Computed values

Compound, Space group, Method, Static relative permittivity, expt.
tetragonal PbTiO3, -, r2SCAN+rVV10, 70, "static permittivity = 200 (tetragonal perovskite, 298 K)"
Ca3(SeO3)2Cl2, C2/m, r²SCAN, 7, -
Sc2UO6, "P-31m, No. 162", r²SCAN, 22, -
Na4Al3Ti3O12Cl, P-43n, r²SCAN, 5, -
PbBi2S4, Pnma, r²SCAN, 109, -
Ca2AlVO6, "R-3, No. 148", r²SCAN, 48, -
InTiNbN4, "Ima2, No. 46", r²SCAN, 156, -
Pb2HgO2F2, "C2/m, No. 12", r2SCAN+rVV10, 27, -
Be2Al2S5, "C2, No. 5", r²SCAN, 7, -
BaB2Se6, "Cmce, No. 64", r2SCAN+rVV10, 13, -
TlScS2, "P6_3/mmc, No. 194", r2SCAN+rVV10, 26, -
Al4B6O15, R3, r²SCAN, 6, -
Mg8H15F, "Cm, No. 8", HSE, 5, -
CaPbHgO4, "P2/m, No. 10", r²SCAN, 19, -
LaLuO3, "Pnma, No. 62", r²SCAN, 32, "static permittivity = 22 (perovskite, single crystal)"
arcanite (K2SO4), -, r²SCAN, 6, "static permittivity = 5.9 (298 K, at 60 MHz)"